[r²SCAN] Hf6GaSb2 (P-62m): total DOS at the Fermi energy calculated with SOC = 0.29 per eV per atom